DFT results

lone Ir ad-atom on Ta(110) by PBEsol (remark: the same calculation in r2SCAN+rVV10 missed its lab check on metal adatoms) => adsorption energy from the free atom (negative if bound) -8.989 eV
zinc-blende GeSi (space group F$\bar{4}$3m, no. 216), point defect Ni$_{Si}$, ordered model, neutral, 1e20 defects/cm³ by PBEsol (partly with r²SCAN force constants) + T-matrix and Boltzmann transport (remark: the same calculation in r2SCAN missed its lab check; rough, as its electronic state depends on the k-points; the real, disordered material conducts heat much less well; the force constants are rough; sensitive to a small gap between the defect's levels) => mean phonon-defect scattering rate from the mass change alone (0.5 THz) 0.0022 ns⁻¹, mean phonon-defect scattering rate from the mass change alone (1 THz) 0.039 ns⁻¹, mean phonon-defect scattering rate from the mass change alone (1.5 THz) 0.27 ns⁻¹, mean phonon-defect scattering rate from the mass change alone (2 THz) 1.9 ns⁻¹, mean phonon-defect scattering rate from the mass change alone (3 THz) 10 ns⁻¹, mean phonon-defect scattering rate from the mass change alone (4 THz) 6.0 ns⁻¹
hexagonal Ti$_5$Si$_3$ (space group P6$_3$/mcm, no. 193), O$_{i}$ diffusion, at the highest saddle for diffusion along [001], O next to 3 Ti by r2SCAN (remark: rough, from a coarse k-mesh) => relaxation volume 7.3 Å³
α-quartz SiO2 (space group P3221), Y on Si's site, net spin 1 μB at charge 0 and 0 μB at charge -1 by DD-r²SCAN (remark: it has rearranged away from the named sites) => transition level above valence band (0/-1) 3.43 eV, transition level below conduction band (0/-1) 7.15 eV
gaseous ZnMe(OAc)⁻, doublet, anion of: (acetato)(methyl)zinc by ωB97X-D3(BJ) (remark: the ion is at best metastable) => zero-point energy 2.301 eV
ZnF$_2$(110), ligand transfer F* + BCl3 → Cl* + BFCl2, which hands Cl to a top Zn atom (originally bonded to 5 F), 1.65 nm² cell by HSE06-D3(BJ)//r²SCAN+rVV10 (remark: not checked against measurements) => adsorption energy before reaction (negative if bound) -1.25 eV, reaction energy (from the separated reactants to the separated products) -0.84 eV
dissociation of adsorbed CH$_2$CHCCH into adsorbed CH$_2$CHCC and H on the Al/Rh-terminated RhAl(110) surface by harmonic transition-state theory on rev-vdW-DF2 (remark: this method missed its lab check on barriers) => log10 of the forward rate constant in s⁻¹ (200 °C) 2.8, log10 of the forward rate constant in s⁻¹ (300 °C) 4.9, log10 of the forward rate constant in s⁻¹ (400 °C) 6.4, log10 of the backward rate constant in s⁻¹ (300 °C, per site at unit coverages) 6.1, log10 of the reaction probability per collision from the gas (300 °C) 0.0
CH$_3$CH$_2$O adsorbed on (0001)-oriented Ru precovered with ethylbenzene at 1.3 × 10¹⁴ molecules/cm², 1.59 nm² cell, PhEt: ethylbenzene by rev-vdW-DF2 => net Bader charge on the adsorbate -0.51 e, work function change on adsorption -0.24 eV, highest harmonic wavenumber of the adsorbate 3003 cm-1